DFT results

According to PBEsol, Pb4CdSTe4 in R-3m (+1.6% biaxial strain in the (0001) plane, other dimensions held) (remark: without LO-TO splitting) has a highest phonon wavenumber at q = 0 (without LO–TO splitting) of 177 1/cm.
At the PBEsol level, Cd5SSe3Te in R3m (-1.2% uniaxial strain along [11-20]) shows a strain energy of 0.537 meV per atom and an axial stress under uniaxial loading (tensile positive) of -0.501 GPa.
According to PBEsol, Cu2SeSiTe2 in Cmc2_1 (remark: without LO-TO splitting) has a highest phonon wavenumber at q = 0 (without LO–TO splitting) of 357 1/cm.
At the r2SCAN level, MoNTa in P4/nmm shows a ρλ along the c-axis of 81.67 10⁻¹⁶ Ω m².